First-principles data

At the DFT-r2SCAN level, the (100) facet of Ga₄AlN₃P₂ [C2] (thickness t = 7.7 Å) (remark: doubtful: the cells may differ in a second way, such as a distortion that only some of them made, so their differences needn't come from the stated change) shows an ionization potential of 5.6 eV. According to DFT-HSE06, substitutional lead on the indium site in a sheet of InGaTe₂ (1 out of 9) (remark: doubtful) has an ionization potential of 4.7 eV. According to HSEsol, an isolated sheet of PbZnSeTe [P3m1] (thickness of 3 layers) (remark: doubtful) has an ionization potential of 5.5 eV. According to HSE12, the (010) facet of KNa₂P [Pmmn] (thickness t = 9.6 Å) has an ionization potential of 3.0 eV. At the optB86b-vdW level, an isolated sheet of ZrTeS₄ [P2/m] (thickness of 3 layers) shows an ionization potential of 6.1 eV. At the r²SCAN+rVV10 level, the (010) surface of In4GaPAs4 [Cm] (4.2 Å film) shows an ionization potential of 5.4 eV. At the r²SCAN+rVV10 level, substitutional bromine on the selenium site in a sheet of SnZnSSe (x_Br = 25%) (remark: doubtful) shows an ionization potential of 5.2 eV. At the DFT-PBEsol level, the (11-20) surface of SnGeSeTe [R3m] (4.2 Å film) shows an ionization potential of 4.7 eV. According to PBEsol+D3, the (100) facet of InAl₄N₅ [I4̄] (thickness t = 7.1 Å) has an ionization potential of 5.7 eV. At the MS0 level, the (11-20) surface of PbSnPo2 [R-3m] (9.2 Å film) shows an ionization potential of 4.4 eV. At the r²SCAN+rVV10 level, the (010) facet of Y₂BiSbO₈ [Cmmm] (thickness t = 3.6 Å) shows an ionization potential of 6.2 eV. According to DFT-r2SCAN, the (010) facet of SnZnGe₂O₆ [C2/c] (thickness t = 10.2 Å) has an ionization potential of 6.1 eV.